elementary step Al(CH₃)F₂* → AlF₂* + CH₃* on NiAl(110) with mixed Al/Ni termination by optB88-vdW//rev-vdW-DF2 (remark: this method puts whole depositions too far uphill) -> reaction energy (each species adsorbed separately) 0.80 eV
hydrogen interstitial defect in a-Ga-Zn-O, Ga/Zn = 1/5, sample average by HSE06 (relaxed in HSE06) + transition-state theory with r2SCAN prefactors (remark: a learned potential made the glass; the activation energy is too high, to judge by measurements) -> activation energy of the defect's diffusivity (charge +1, 100 to 400 °C) 1.25 eV
wurtzite-type ZnO with lithium substituted on 25% and gallium on 25% of the cation sites, zero stress, one Zn₂₄Li₁₂Ga₁₂O₄₈ special quasirandom structure (SQS), single-domain by DFT (LDA) (remark: the same calculation in r2SCAN+rVV10 missed its lab check) -> piezoelectric constant d33 12.8 pm/V, piezoelectric constant d31 -6.2 pm/V, piezoelectric constant d15 -13.8 pm/V, piezoelectric constant d33,f of a clamped film (along c) 7.19 pm/V
bare a-HfO₂, ligand transfer O* + COCl2 → O-COCl* + Cl*, which hands Cl to a top Hf atom (originally bonded to 5 O), surface area of 1.19 nm² per cell by rev-vdW-DF2//r2SCAN+rVV10 (remark: not checked against measurements; one patch of a glass that a learned potential made) -> activation barrier (from the adsorbed state) 0.35 eV, transition-state energy (relative to the separated reactants) -0.55 eV, reverse barrier 2.34 eV
Σ19 (532)[-111] symmetric tilt grain boundary in diamond-cubic Ge by hybrid DFT (HSE06) (remark: from thin grains and few k-points, so it can be tenths of an eV off; a lower structure may exist; may depend on the cell's size) -> computed band gap 0.72 eV, highest occupied level relative to the bulk valence band maximum -0.19 eV, lowest empty level relative to the bulk conduction band minimum -0.18 eV
cristobalite-like GeSe₂ (space group I4̄2d), Mg_Ge center by hybrid DFT (HSE06) (remark: the host's gap may be too narrow) -> transition level above valence band (0/-2) 1.09 eV, transition level below conduction band (0/-2) 1.39 eV
O_i in a-In-Ga-Zn-O (In:Ga:Zn = 1:4:1), peroxide dumbbell when relaxed at charge 0, O–Ga bonds of 1.95/2.09 Å at one end and 1.92/1.96 Å at the other, εF at CBM, vs. ½O₂ by HSE06 (relaxed in HSE06) (remark: a learned potential made the glass; not checked against measurements, and a related check on crystals missed; one site in one model) -> formation energy (charge 0) 1.36 eV, formation energy (charge -1) 0.02 eV, formation energy (charge -2) -1.66 eV
aqueous [Cu(C₂H₇NO)₂(H₂O)₂]²⁺ ion, octahedral, doublet, ligand bound by 2 alcohol OH and 2 amine N, protonated at coordinated alcohol O ×2; ligand, in any protonation state: ethanolamine by ωB97M-V/SMD//B3LYP-D4 with no outer waters -> HOMO energy -10.274 eV, LUMO energy (may be a diffuse state) -0.677 eV, continuum solvation energy -815.0 kJ/mol, dipole moment (about the center of mass) 4.22 D
NH₃_ads on platinum (111) by detailed balance with unit sticking on optB88-vdW//rev-vdW-DF2 (remark: the same calculation in rev-vdW-DF2 missed its lab check on binding energies) -> log10 of the desorption rate constant in s⁻¹ (200 °C) 4.1, log10 of the desorption rate constant in s⁻¹ (300 °C) 6.0, log10 of the desorption rate constant in s⁻¹ (400 °C) 7.3
N/Ti-terminated TiN(100) with adsorbed cyclo-CH₂CH₂CH₂CHCHCH by rev-vdW-DF2 -> net Bader charge on the adsorbate -0.57 e, work function change on adsorption (one adsorbate per 1.07 nm²) 0.10 eV, highest harmonic wavenumber of the adsorbate 3052 cm-1
the gas-phase reaction Rh(tfac)3 + NH3 → Rh(NH2)(tfac)2 + Htfac, tfac: trifluoroacetylacetonato by PBE0-D3(BJ) (remark: not checked against measurements) -> reaction enthalpy at 298 K 147.6 kJ/mol, reaction entropy at 298 K and 1 bar 60 J/(mol K)
beta-Si₃N₄, Rh_Si center, net magnetization 0 μB (q = -3), 1 μB (q = -4) by DD-r2SCAN (remark: one charge is never the lowest (negative U); the spin is unsure; an unsure charge correction; such values missed their lab check) -> relaxation energy (charge -3, from the geometry of charge -4) 1.17 eV, Huang Rhys factor (charge -3, from the geometry of charge -4) 30, effective phonon energy (charge -3, along the -3/-4 configuration coordinate) 33 meV, relaxation energy (charge -4, from the geometry of charge -3) 0.98 eV, Huang Rhys factor (charge -4, from the geometry of charge -3) 30, effective phonon energy (charge -4, along the -3/-4 configuration coordinate) 27 meV
a-InGaZnO₄ model prepared by cooling at 270 K/ps, O atom (bonded to 2 In, 1 Ga and 1 Zn; 3.34 Å from the defect) at an O vacancy (charge 0; the missing O was bonded to 3 In and 1 Ga; nearest metals In at 1.5 Å, In at 2.1 Å, In at 2.4 Å, Ga at 2.8 Å and In at 3.7 Å) by HSE06 on r2SCAN geometries (remark: such values missed their lab check; a learned potential made the glass) -> quadrupole coupling C_Q of ¹⁷O 3.40 MHz
PdP₃ (space group Im3̄), at the r2SCAN equilibrium geometry by r2SCAN + spin-orbit coupling -> mean Fermi velocity 3.08 ×10⁵ m/s
4H-SiC (space group P63mc), interstitial C next to interstitial H, 4H polytype, charge +1, Cs symmetry, local vibrational mode: the 3rd highest of 6, a bend or wag of H across its bond to C by DFT (r2SCAN) -> share of the mode's kinetic energy (on the defect's H) 0.82, share of the mode's kinetic energy (on the defect's C) 0.12, share of the mode's kinetic energy (on a C 1.34 Å from the defect's C) 0.05, angle of the motion from the c axis (for the defect's H) 49 degrees
gas-phase reaction AsMe2(NEt2) → AsMe2 + NEt2 by CCSD(T)//PBE0-D3(BJ) (remark: not checked against measurements) -> bond dissociation enthalpy at 298 K 238.3 kJ/mol